Simulation summary

At the DFT-r2SCAN level, zircon (ZrSiO4) (biaxially strained by +1.5% in the (100) plane) shows a directional harmonic mean hole mass ⟨1/mh*⟩⁻¹ of 2.308 m_0, a ΔE vs. the undeformed cell of 7.628 meV per atom and an average in-plane normal stress (+ tensile, − compressive) of 7.597 GPa.
At the DFT-PBEsol level, Cd7HgS8 (space group No. 8) (biaxially strained by -1% in the (010) plane) shows a mean atomic volume of 24.7 Å³/atom.
According to AM05, Pb5STe4 (space group I4/mmm) (+1% biaxial strain in the (001) plane) has an electron effective mass of 0.18 m_0.
According to SCAN, HfTaNbSi3 (space group I4mm) has a N(E) within ~0.2 eV of EF of 0.564 states/eV per atom.
At the rev-vdW-DF2 level, ScGe2SbSe5 (space group No. 156) (-3% [1-100] uniaxial strain) shows a mean atomic volume of 23.8 Å³/atom.
According to MS2, SnPb2Si3Ge6 (space group No. 157) (biaxially strained by -2.4% in the (0001) plane) has an average in-plane normal stress (+ tensile, − compressive) of -3.166 GPa.
According to PET-OMAD-S (machine-learned potential), ZrTiSi2 (space group No. 31) (biaxially strained by -1.5% in the (001) plane) has a mean atomic volume of 15.6 Å³/atom.
At the DFT-PBEsol level, hexagonal rhenium diboride (-2% [1-100] uniaxial strain) shows a mean strain normal to the load axis of 0.339 %.
According to PET-OMat-S (machine-learned potential), NiCo2B (space group No. 62) (+2.25% (001) biaxial strain, out-of-plane dimension fixed) has a ΔE vs. the undeformed cell of 14.10 meV per atom and an average in-plane normal stress (+ tensile, − compressive) of 10.16 GPa.
According to r²SCAN+rVV10, Ni2P2S3Se3 (space group No. 146) has a mass density of 4.268 g/cm^3, a ⟨dNN⟩ of 2.183 angstrom, a lattice parameter a of 5.975 angstrom, a lattice parameter c of 19.35 angstrom and a ⟨dNN⟩ (Ni site, 6-fold coordination) of 2.504 angstrom.
According to DFT-PBE, Ta7Ni6C8 (space group No. 175) has a mean atomic volume of 11.4 Å³/atom.
According to DFT-r2SCAN, MgZr2TiBi2 (space group No. 71) has a calculated energy gap of 0.00 eV.